First-principles data

BiSeBr in P63mc, sheet, 3 layers
functional: r2SCAN-L
remark: doubtful
electron affinity χ: 5.4 eV

(010)-oriented monoclinic ZnSnPSb surface in Cc, 12.7 Å film
functional: vdW-DF-C09
electron affinity χ: 4.4 eV

monoclinic BiRhBr6 in C2, two-dimensional (2D) nanosheet, 1 layer
functional: HSE06+D3
electron affinity χ: 4.4 eV

orthorhombic CoTeMoO6 in P21212, two-dimensional (2D) nanosheet, 1 layer
functional: HISS
remark: not the ground state
electron affinity χ: 4.5 eV